First-principles data

monoclinic HfO2(001) between TiN(111) electrodes, mean line of the regular N atoms inside the electrode in a stack by r2SCAN ΔSCF (remark: one small model of the interface) -> N 1s BE (vs. E_F, calibrated to one measured line) 397.08 eV
Si (Fd-3m), under uniaxial tension along [111], all other stress components relaxed by r2SCAN meta-GGA (remark: not checked against measurements) -> engineering strain corresponding to the ideal tensile strength 17.5 %
low-density amorphous structure of InGaZnO4 at 5.24 grams per cubic centimetre, O atom (bonded to 3 In and 1 Zn; to 2 In and 1 Zn without the defect; 2.79 Å from the defect) at interstitial H (charge -1; as H on metal; nearest metals In at 1.8 Å, In at 2.8 Å, Ga at 3.0 Å, Zn at 3.2 Å and In at 3.3 Å) by r2SCAN meta-GGA (remark: such values missed their lab check; a learned potential made the glass; usually not the lowest form at this charge; includes a lasting rearrangement of the glass) -> ¹⁷O quadrupole coupling C_Q (eQV_zz/h) 4.11 MHz, quadrupole asymmetry parameter η 0.04
Si3Ge (P-4m2) with P on 0.694% of the Si sites (2.5×10²⁰ cm⁻³), ordered alloy, periodic array of neutral dopants, site beside 4 Si, at the undoped r2SCAN lattice, site symmetry -42m, no spin-orbit coupling by LAK on r2SCAN geometries (remark: not checked against measurements; another form is close in energy, and other methods may prefer it) -> rms electron–defect scattering matrix element of the dopant multiplied by supercell volume Ω, for q = 0.38 Å⁻¹ at 0.18 eV from the conduction band edge 6 eV Å³
amorphous indium gallium zinc oxide with an atomic ratio of In:Ga:Zn = 2:1:1, In atom (bonded to 6 O at 2.13 to 2.21 Å), pristine, quenched model 5 by r2SCAN with semicore states (remark: such values missed their lab check, which had only other elements; a learned potential made the glass) -> ¹¹⁵In quadrupole coupling C_Q (eQV_zz/h) -89 MHz
a-Si3N4 surface bearing 4.3 NH2 groups and 4.3 NH groups per nm², tetrakis(ethylmethylamido)hafnium adsorbed on a full inhibitor layer of acetylacetone (enol) (bound by Hacac + NH2* → C5H7O2* + NH3; 3.4 per nm²), less one molecule per cell,, A = 1.16 nm², P = 10 Pa by transition-state theory on ωB97M-V//r2SCAN+rVV10 (remark: not checked against measurements; crowded by its periodic images; one patch of a glass that a learned potential made; the slab has a lower form; with estimated vibrations) -> lg θ_eq for molecular adsorption at 250 °C, with no reactions considered -6.5
SrZrO3 in its perovskite form, (001) film, -3% epitaxial strain, P21/m structure by HSE06 on r2SCAN+rVV10 geometries (remark: not checked against measurements) -> calculated VBM–CBM gap 5.4 eV
Ti_Ru at the Σ3 (111)[1-10] STGB in CsCl-type RuAl, on a Ru site at a distance of 1.2 Å from the grain boundary plane, 1 solute atom per 0.62 nm² of boundary by r2SCAN meta-GGA (remark: not checked against measurements) -> solute segregation energy, referenced to a substitutional site in bulk RuAl (negative values favour segregation) -0.67 eV
isolated neutral Tc–Ru atom pair, for the lowest-energy unrestricted determinant found by scalar-relativistic r2SCAN (remark: spin-contaminated, so the true ground state's may differ) -> excess of α over β electrons at an interatomic distance of 0.45 Å 1, excess of α over β electrons at an interatomic distance of 1.4 Å 1, excess of α over β electrons at an interatomic distance of 1.5 Å 1, excess of α over β electrons at an interatomic distance of 1.6 Å 1, excess of α over β electrons at an interatomic distance of 1.8 Å 1, excess of α over β electrons at an interatomic distance of 2 Å 3
cleavage of the Nb(SiH3)F3–F bond in gas-phase Nb(SiH3)F4 by PBE0-D3(BJ)//ωB97X-D3(BJ) (remark: not checked against measurements) -> 0 K bond dissociation energy 5.11 eV
isolated neutral Ca–Mo atom pair, lowest-energy state found, classical scattering from the repulsive branch, as a function of c.m. collision energy by scalar-relativistic LDA (remark: not checked against measurements) -> MTCS at 100 eV 3.91 Å², MTCS at 300 eV 2.42 Å², MTCS at 1000 eV 1.30 Å², MTCS at 3000 eV 0.635 Å²
reaction Si3H8* + Cl* → SiH3SiH2SiH2* + HCl* on Si-terminated TaSi2(10-12) by optB88-vdW//rev-vdW-DF2 (remark: the same calculation in rev-vdW-DF2 missed its lab check; only an estimate, as no saddle converged) -> transition-state energy relative to the separately adsorbed reactants 0.66 eV
N at the coincidence interface of Ru(0001) with N-terminated TiN(111), energetically preferred site, 1.01 nm² of interface per solute atom, 16:13 surface cells matched at 13.9°, mismatch strain of 0.3% and 0.3% taken up by TiN by r2SCAN meta-GGA (remark: an idealized interface, with no sites tried inside the TiN) -> shortest N–Ru interatomic distance involving the solute 1.93 Å, Bader charge on the N solute atom -0.88 e, Voronoi volume V_V of solute N 12.5 Å³
HF2⁻-induced Si–Si cleavage of Si(OH)F2-SiH3 in water (cluster model for Si), microsolvated by 3 extra waters, 1 mol/L etchant, associative route by PBE0-D3(BJ)/SMD//B3LYP-D4 (remark: this method missed its lab check; the change with temperature is unreliable) -> log10 k (Eyring, per bond, k in s⁻¹, 80 °C, 1 M etchant) 2.2
amorphous SiO2 with 4.1 OH per nm², carrying the product of O-H* + Mo(PhEt)2 → O-Mo(PhEt)(PhEt·H)*, reaction Mo(PhEt)(PhEt·H)* + H2 → MoH(PhEt)* + PhEt·H2, 1.45 nm² cell by r2SCAN+rVV10 (remark: not checked against measurements; one patch of a glass that a learned potential made; the precursor's own reaction is doubtful; the slab has a lower form) -> reaction energy from the separated reactants to the adsorbed products 0.46 eV, ΔE_r for non-interacting reactants going to non-interacting products 1.78 eV, by-product desorption energy 1.32 eV
MoSi2 (I4/mmm), molybdenum atoms randomly occupying silicon lattice sites, Si-site fraction 5%, overall site fraction 3.2/100 by DFT (PBEsol) -> density 6.52 g cm⁻³, volume change relative to the perfect crystal with the same number of lattice sites (uncertainty at least 0.5 percentage points) 1.4 %